Calculated properties

formula  case  theory  remark  C_Q (e²qQ/h) of ⁶⁷Zn [MHz]  EFG asymmetry parameter η
InGaZnO4 (amorphous, low density, 5.53 g/cm³)  Zn atom (bonded to 5 O; 3.75 Å from the defect) at an O vacancy (charge +2; the missing O was bonded to 2 In, 1 Ga and 1 Zn; nearest metals Ga at 2.2 Å, In at 2.3 Å, In at 2.6 Å, Zn at 3.7 Å and Zn at 3.7 Å)  r²SCAN  such values missed their lab check; a learned potential made the glass; includes a lasting rearrangement of the glass; the sign means little, as η is near 1  -18.4  0.97